compound; space group; case; theory; remark; result
monoclinic hafnium(IV) oxide; P21/c; S_i migration, path: the lowest for long-range travel within one plane, charge +2; DFT-r2SCAN; "a rival form or path lies close; not checked against measurements"; "migration energy E_m at ΔV/V_0 = -1.5% (hydrostatic) 2.709 eV; migration energy E_m at ΔV/V_0 = +1.5% (hydrostatic) 2.305 eV; hopping barrier for (001) biaxial strain of -2% 2.165 eV; hopping barrier for (001) biaxial strain of +2% 2.533 eV; hopping barrier at ε = -1% under uniaxial stress σ ∥ [100] 2.561 eV; hopping barrier at ε = +1% under uniaxial stress σ ∥ [100] 2.437 eV"
zinc-blende SiGe; F-43m; N migration by the interstitial mechanism, an ordered alloy, path: the lowest for long-range travel, charge -1; DFT-r2SCAN; "a rival form or path lies close; not checked against measurements"; "migration energy E_m at ΔV/V_0 = -1.5% (hydrostatic) 1.188 eV; migration energy E_m at ΔV/V_0 = +1.5% (hydrostatic) 1.202 eV; migration energy at -2% biaxial strain in the (001) plane for the most favorable orientation 0.979 eV; migration energy at +2% biaxial strain in the (001) plane for the most favorable orientation 1.061 eV; migration energy at -1% strain under uniaxial stress along [110], most favorable orientation 1.068 eV; migration energy at +1% strain under uniaxial stress along [110], most favorable orientation 1.179 eV"
baddeleyite (zirconium(IV) oxide); -; Ru_i migration, path: the lowest for long-range travel along one line, charge +4; DFT-r2SCAN; "a rival form or path lies close; the supercell may bias an open shell's anisotropy; a doubtful electronic state; not checked against measurements"; "migration energy E_m at ΔV/V_0 = -1.5% (hydrostatic) 3.026 eV; migration energy E_m at ΔV/V_0 = +1.5% (hydrostatic) 2.836 eV; hopping barrier for (001) biaxial strain of -2% 3.203 eV; hopping barrier for (001) biaxial strain of +2% 2.624 eV; hopping barrier at ε = -1% under uniaxial stress σ ∥ [100] 2.924 eV; hopping barrier at ε = +1% under uniaxial stress σ ∥ [100] 2.949 eV"
4H-SiC; P63mc; S migration by the vacancy mechanism, path: the lowest for long-range travel within one plane, on Si's site, paired with a vacancy of Si, charge -2; DFT-r2SCAN; "a rival form or path lies close; not checked against measurements"; "migration energy E_m at ΔV/V_0 = -1.5% (hydrostatic) 4.566 eV; migration energy E_m at ΔV/V_0 = +1.5% (hydrostatic) 4.518 eV; hopping barrier for (001) biaxial strain of -2% 4.657 eV; hopping barrier for (001) biaxial strain of +2% 4.420 eV; migration energy at -1% strain under uniaxial stress along [100], most favorable orientation 4.524 eV; migration energy at +1% strain under uniaxial stress along [100], most favorable orientation 4.505 eV"
carbon (C); Fd-3m; Cu_i migration, path: the lowest for long-range travel, charge 0; DFT-r2SCAN; "a rival form or path lies close; this method missed its lab check"; "migration energy E_m at ΔV/V_0 = -1.5% (hydrostatic) 0.166 eV; migration energy E_m at ΔV/V_0 = +1.5% (hydrostatic) 0.253 eV; migration energy at -2% biaxial strain in the (001) plane for the most favorable orientation 0.127 eV; migration energy at +2% biaxial strain in the (001) plane for the most favorable orientation 0.294 eV; migration energy at -1% strain under uniaxial stress along [110], most favorable orientation 0.240 eV; migration energy at +1% strain under uniaxial stress along [110], most favorable orientation 0.280 eV"
ordered Hf0.5Zr0.5O2; Pc; Ge_i migration, an ordered alloy, path: the lowest for long-range travel along one line, charge +4; DFT-r2SCAN; "a rival form or path lies close; not checked against measurements"; "migration energy E_m at ΔV/V_0 = -1.5% (hydrostatic) 2.348 eV; migration energy E_m at ΔV/V_0 = +1.5% (hydrostatic) 2.484 eV; hopping barrier for (001) biaxial strain of -2% 2.223 eV; hopping barrier for (001) biaxial strain of +2% 2.686 eV; hopping barrier at ε = -1% under uniaxial stress σ ∥ [100] 2.369 eV; hopping barrier at ε = +1% under uniaxial stress σ ∥ [100] 2.481 eV"